Simulation summary

Task: estimate the r²SCAN+rVV10 result for a surface Si atom (bonded to 3 Si, and to Cl of the adsorbate; 0.6 Å below the adsorbate-free surface's top heavy atom) beside intact adsorbed SiMe2Cl2 on unpassivated silicon (100) in the p(2×2) tilted-dimer structure (surface coverage 0.85 nm⁻²) (remark: at best metastable, as a reacted form is lower).
Answer: length of the shortest silicon–silicon bond 2.35 Å, longest Si–Si bond 2.40 Å and Si–Cl bond length to the adsorbate 2.50 Å